First-principles data

With one-shot HSE06 on r2SCAN+rVV10 orbitals and geometries, we obtain for a free-standing (001) film of 6 cation layers cut from polar orthorhombic (Pca21) ZrO2 (polar axis c, bare, faces named by its polarization as cut) (remark: not checked against measurements; the film left that phase as it relaxed, and what it became depends on the search; the k-mesh can miss a band edge) an ionisation energy (polarization's positive face) of 8.23 eV, an ionisation energy (polarization's negative face) of 8.23 eV, an electron affinity (polarization's positive face) of 2.84 eV, an electron affinity (polarization's negative face) of 2.84 eV and a calculated band gap (counting any surface states) of 5.4 eV.
With one-shot HSE06 on r2SCAN+rVV10 orbitals and geometries, we obtain for a free-standing (211) film of 2 cation layers cut from antipolar orthorhombic (Pbca) Hf0.5Zr0.5O2 (indexed on a 10.0 × 5.2 × 5.1 Å cell, Hf and Zr in alternate planes, bare) (remark: this method missed its lab check; it may have no barrier to the lower form; only metastable; the k-mesh can miss a band edge) an ionisation energy (from the bulk band edge, face with the higher vacuum level) of 8.15 eV and an ionisation energy (from the bulk band edge, face with the lower vacuum level) of 8.12 eV.
With r2SCAN+rVV10, we obtain for a Pca2_1 HfO2 (001) slab in vacuum (6 cation layers) (P along c, adsorption of 1 NH2⁻ on the P+ surface and 1 H⁺ on the P− surface per 26 Å²) (remark: not checked against measurements; sensitive to the arrangement of H; the k-mesh can miss a band edge) an ionisation energy (polarization's positive face) of 5.11 eV, an ionisation energy (polarization's negative face) of 6.40 eV, an electron affinity (polarization's positive face) of 1.46 eV, an electron affinity (polarization's negative face) of 2.75 eV and a calculated band gap (counting any surface states) of 3.6 eV.
With r2SCAN+rVV10, we obtain for a free-standing (110)-cut membrane of rutile-structured TiO2 (P42/mnm) comprising 4 cationic layers (2×1 surface unit cell, area 38 Å², H2O adsorbed on both sides, 1 on each) (remark: the same calculation in HSE06 missed its lab check; sensitive to the arrangement of H; the k-mesh can miss a band edge) an ionisation energy (from the bulk band edge, mean of both faces) of 6.36 eV.
Calculations on a free-standing α-Al2O3(11-20) thin film (corundum, R-3c, 8 cation layers) (indexing cell: 4.8 × 4.8 × 13.0 Å, adsorbates: none) with one-shot HSE06 on r2SCAN+rVV10 orbitals and geometries (remark: this method missed its lab check; the k-mesh can miss a band edge) yield an ionisation energy (from the bulk band edge, mean of both faces) of 9.63 eV.